Q: What does r²SCAN+rVV10 give for the reaction Ga* + Htfac(g) → Ga(tfac)* + H* (on O) (tfac = trifluoroacetylacetonate) at a top Ga atom (originally bonded to 3 O) on unmodified β-Ga₂O₃(010) surface (1.37 nm² cell) (remark: not checked against measurements; the surface is metastable, as it has a lower form)?
A: The reaction energy of ligand uptake is -3.30 eV.

Q: What does rev-vdW-DF2//r²SCAN+rVV10 give for the reaction Al(CH3)2* + F* + CH4(g) → Al(CH3)3* + HF(g) at a top Al atom (originally bonded to 3 O and 3 F) on fluorinated α-Al2O3(0001), with 15.3 F per nm² (1.37 nm² cell) (remark: not checked against measurements)?
A: The reaction energy of ligand uptake is 3.22 eV.

Task: estimate the rev-vdW-DF2//r²SCAN+rVV10 result for the reaction In(HCOO)* + F* + HCOOH(g) → In(HCOO)2* + HF(g) at a top In atom (originally bonded to 6 F) on InF₃(01-12) surface (1.17 nm² cell) (remark: not checked against measurements; a state may be metastable).
Answer: reaction energy of ligand uptake -0.10 eV

Task: estimate the rev-vdW-DF2//r²SCAN+rVV10 result for the reaction Hf* + F* + H(Me2amd)(g) → Hf(Me2amd)* + HF(g) (Me2amd = N,N'-dimethylacetamidinate) at a top Hf atom (originally bonded to already come out onto the surface, 6.3 Å from its site, and has 6 F) on fluorinated m-HfO₂(-111) with 18.3 F/nm² (in a rebuilt form of the surface, 1.31 nm² cell) (remark: not checked against measurements; the surface has many rebuilt forms, and lower ones may exist; the surface is metastable, as it has a lower form).
Answer: reaction energy of ligand uptake 0.18 eV

Q: What does rev-vdW-DF2//r²SCAN+rVV10 give for the reaction Zn(CH3CN)* + CH3CN(g) → Zn(CH3CN)2* at a top Zn atom (originally bonded to 4 F and 1 O) on fluorinated wurtzite ZnO(10-10) with 11.9 F/nm² (1.34 nm² cell) (remark: not checked against measurements; the surface is metastable, as it has a lower form)?
A: The reaction energy of ligand uptake is -0.74 eV.

Task: estimate the r²SCAN+rVV10 result for the reaction Al(NMe2)* + F* + Ga(NMe2)3(g) → Al(NMe2)2* + GaF(NMe2)2(g) at a top Al atom (originally bonded to 5 F) on α-AlF₃(01-12) (CN = 5 site) (1.92 nm² cell) (remark: not checked against measurements; a state may be metastable).
Answer: reaction energy of ligand uptake 1.05 eV

Q: What does rev-vdW-DF2//r²SCAN+rVV10 give for the reaction ZrI3* + F* + SiI4(g) → ZrI4* + SiFI3(g) at a top Zr atom (originally bonded to 6 F) on β-ZrF4(100) (1.54 nm² cell) (remark: not checked against measurements)?
A: The reaction energy of ligand uptake is 0.25 eV.

Task: estimate the rev-vdW-DF2//r²SCAN+rVV10 result for the reaction In* + F* + C2H6(g) → In(C2H5)* + HF(g) at a top In atom (originally bonded to 3 O and 3 F) on fluorinated bixbyite In₂O₃(111) with 3.4 F/nm² (1.78 nm² cell) (remark: not checked against measurements; a state may be metastable).
Answer: reaction energy of ligand uptake 1.89 eV

Q: What does HSE06-D3(BJ)//r²SCAN+rVV10 give for the reaction Si* + F* + Hdmae(g) → Si(dmae)* + HF(g) (dmae = 2-dimethylaminoethoxide) at a top Si atom (originally bonded to 3 O and 1 F) on SiO₂(101) (α-cristobalite) with 4.9 F nm⁻² (1.63 nm² cell) (remark: not checked against measurements)?
A: The reaction energy of ligand uptake is -0.06 eV.

Task: estimate the r²SCAN+rVV10 result for the reaction Zr* + F* + C2H6(g) → Zr(C2H5)* + HF(g) at the added Zr atom (originally bonded to 6 F) on β-ZrF₄(100) with one ZrF₄ adunit (1.54 nm² cell) (remark: not checked against measurements).
Answer: reaction energy of ligand uptake 2.08 eV

Q: What does r²SCAN+rVV10 give for the reaction Hf(acac)* + F* + Hacac(g) → Hf(acac)2* + HF(g) at a top Hf atom (originally bonded to 6 F) on amorphous HfF4 (1.39 nm² cell) (remark: not checked against measurements; a state may be metastable; one site of one small amorphous model)?
A: The reaction energy of ligand uptake is -0.29 eV.

Q: What does RPBE//r²SCAN+rVV10 give for the reaction Y(CH3)* + F* + CH4(g) → Y(CH3)2* + HF(g) at a top Y atom (originally bonded to 8 F) on YF₃(010) surface (1.66 nm² cell) (remark: not checked against measurements)?
A: The reaction energy of ligand uptake is 3.05 eV.